Calculated properties

| Crystal | System | Functional | Remark | Result |
|---|---|---|---|---|
| hydroxylated monoclinic HfO2(-111), with 2.3 terminal OH and 2.3 bridging OH per nm² | band of the Hf-O stretch of OH bonded to two Hf (the lower in wavenumber of 2 such; one mode per cell) at the reacting site after the step O-H* + HfCl4 → O-HfCl3* + HCl, 1.3 nm² cell | rev-vdW-DF2 | the product may have lower forms | mean length of the stretching bonds 2.159 Å |
| HCO adsorbed on Mo(110) precovered with 6.2 Br per nm² | 1.12 nm² cell | r²SCAN+rVV10//rev-vdW-DF2 | the same calculation in rev-vdW-DF2 missed its lab check on clean surfaces | formation energy (against CH4(g), H2O(g) and H2(g)) 0.57 eV; change in adsorption energy from the clean surface (positive if weaker) 0.32 eV |
| InGaZnO$_{4}$ (amorphous, low density, 4.75 g/cm³) | O atom (bonded to 2 Ga and 1 Zn; 2.80 Å from the defect) at an O vacancy holding two H (charge 0; as two H on metals; the missing O was bonded to 1 In and 3 Zn; nearest metals Zn at 1.8 Å, In at 1.9 Å, Zn at 2.0 Å, Zn at 3.2 Å and Zn at 3.2 Å) | HSE06 on r²SCAN geometries | such values missed their lab check; a learned potential made the glass; includes a lasting rearrangement of the glass; the sign means little, as η is near 1 | quadrupole coupling C_Q of ¹⁷O 4.97 MHz |
| α-cristobalite SiO2(101) with 4.9 single silanols per nm² | band of the antisymmetric Ge-O stretch of OH bonded to Ge (one mode per cell) at the reacting site before the step Ge-O-H* + Hf(NMe2)4 → Ge-O-Hf(NMe2)3* + HNMe2 (earlier: GeCl4 binds at O-H and loses Cl as HCl, then H2O replaces the grafted group's Cl with OH, releasing HCl (three times)), 1.6 nm² cell | r²SCAN+rVV10 | - | mean length of the stretching bonds 1.749 Å; Cartesian force constant between the bond's two atoms (along the bond) 24.6 eV/Å²; share of the named motion in the band 74 % |
| 3-atom Fe cluster on TiN(111) capped by 1 ML F occupying the N sites of the following layer | most stable configuration found, no reaction with the surface | r²SCAN+rVV10 | this method missed its lab check; rests on an intact structure that is metastable against reacting with the surface; an idealized termination | binding energy per atom against isolated adatoms (positive if bound) 1.12 eV; energy to detach one atom as an isolated adatom 2.13 eV; energy per atom relative to the bulk metal 3.19 eV; binding energy per atom against free atoms (positive if bound) 1.69 eV |
| P-doped Σ5 (310)[001] symmetric tilt grain boundary in bcc W | interstitial solute, N/A = 1.26 nm⁻² | PBEsol + spin-orbit coupling + Landauer transport | the same calculation in r2SCAN missed its lab check on pure metals' clean boundaries; may not be converged | specific resistance added to the clean boundary's 0.040 fΩ m²; specific resistance 1.28 fΩ m²; mean electron reflection probability 50.7 %; Landauer conductance per area 0.3976 ×10¹⁵ S/m² |
| a shorted capacitor of wurtzite Al0.67Sc0.33N (0001) between Ta-ended TaN(111) electrodes | 8 cation planes thick, ordered alloy with zigzag chains of the rarer cation, rock-salt TaN strained to fit the film, abrupt single-domain model, polarized from bottom to top, with one N vacancy in the outermost layer at the bottom interface, one per 55 Å², neutral cell, planes counted from the interface that the polarization points away from | r²SCAN+rVV10 | not checked against measurements; the electrode is strained by up to 5.4%; an electrode reconstructed | density of states at the Fermi level in cation plane 7 0.0099 per eV per cation; density of states at the Fermi level in cation plane 8 0.035 per eV per cation |
| the reaction N2O* → NO* + N* on Rh(111) precovered with 1.3 hfac per nm² | 1.57 nm² cell, hfac: hexafluoroacetylacetonate | r²SCAN+rVV10//rev-vdW-DF2 | not checked against measurements; the slab's lower magnetic state isn't used | reaction energy (each species adsorbed separately) -2.06 eV |